DFT results

*Ru(CH$_{2}$CHCH$_{2}$) → *Ru(CH$_{2}$CCH$_{2}$) + *H over Ru(0001)
functional: rev-vdW-DF2
remark: this method missed its lab check
energy barrier for the surface reaction from the adsorbed initial state: 0.58 eV